DFT results

## aqueous-phase Si–N bond scission by HF + H3O⁺ in the SiCN model cluster Si(OH)3-N(CH3)2, reactants plus 3 explicit H2O, preformed etchant complex conc. 1 M, associative mechanism
LC-ωPBE-D3(BJ)/SMD//B3LYP-D4 results
remark: this method missed its lab check
Gibbs energy of the reactant complex relative to the separated reactants (25 °C): -39.0 kJ/mol
Gibbs energy of the first transition state relative to the separated reactants (Si-F forms and H transfer, 25 °C): -15.8 kJ/mol
Gibbs energy of the intermediate relative to the separated reactants (adduct, 25 °C): -70.3 kJ/mol
Gibbs energy of the second transition state relative to the separated reactants (Si-N breaks and H transfer, 25 °C): -29.5 kJ/mol
Gibbs energy of the product complex relative to the separated reactants (25 °C): -124.9 kJ/mol

## F-covered W(110) at a coverage of 4.7 F atoms/nm², starting from the clean surface, reaction 1/2 F2(g) → F(surface), simulation cell with a 0.85 nm² cross-section parallel to the surface
RPBE//r2SCAN+rVV10 results
remark: r2SCAN+rVV10 missed its lab check
mean reaction energy (from zero up to this coverage): -3.50 eV
mean reaction energy (from 3.5 per nm² up to this coverage): -3.40 eV

## Si, N_Si defect, q = 0, 1 unpaired e⁻, off-site N, n_def = 1 × 10²⁰ cm⁻³
r2SCAN + T-matrix and Boltzmann transport results
remark: this method missed its lab check; leaves out scattering by the defect's spin or reorientation
mean phonon-defect scattering rate from the force-constant change alone (1 THz): 0.12 ns⁻¹
mean phonon-defect scattering rate from the force-constant change alone (1.5 THz): 0.70 ns⁻¹
mean phonon-defect scattering rate from the force-constant change alone (2 THz): 2.7 ns⁻¹
mean phonon-defect scattering rate from the force-constant change alone (3 THz): 34 ns⁻¹
mean phonon-defect scattering rate from the force-constant change alone (4 THz): 91 ns⁻¹
mean phonon-defect scattering rate from the force-constant change alone (6 THz): 120 ns⁻¹

## WCl5 on beta-Si3N4 (0001) having 6.0 OH/nm² plus 6.0 NH/nm², not dissociated, surface concentration 0.67E14 cm-2
RPBE-D3//r2SCAN+rVV10 results
remark: not checked against measurements; the surface is metastable, as it has a lower form; a bond of the surface opens
adsorption energy (negative if bound): -1.38 eV

## Pt(MeCp)Me3 adsorbed on chlorinated monoclinic HfO2(-111), with 2.3 terminal Cl and 6.9 bridging Cl per nm², not dissociated, surface concentration 0.76E14 cm-2
r2SCAN+rVV10 results
shortest nonbonded distance from adsorbate H to surface Cl: 2.87 Å
largest change in Pt-C bond length on adsorption: -0.015 Å

## SiMe3(OMe) adsorbed on bare RuAl(110), coverage 1.00 per nm², intact
rev-vdW-DF2 results
remark: at best metastable, as a reacted form is lower in r2SCAN+rVV10
shortest bond from adsorbate O to surface Ru: 2.38 Å

## CuO(hexafluoroacetylacetonato) on the (111) surface of copper, hfac: hexafluoroacetylacetonate
RPBE//rev-vdW-DF2 results
remark: the same calculation in rev-vdW-DF2 missed its lab check
formation energy (against Cu(s), H2O(g), CH4(g), HF(g) and H2(g)): 12.94 eV

## gaseous ZnCl(OMe), name: chloro(methoxo)zinc
binary-encounter-Bethe (BEB) theory on Hartree-Fock orbitals with an ωB97M-V threshold results
remark: not checked against measurements
total electron-impact ionization cross section at 12 eV: 0.179 Å²
total electron-impact ionization cross section at 15 eV: 1.17 Å²
total electron-impact ionization cross section at 20 eV: 3.25 Å²
total electron-impact ionization cross section at 30 eV: 6.31 Å²
total electron-impact ionization cross section at 50 eV: 9.12 Å²
total electron-impact ionization cross section at 70 eV: 9.90 Å²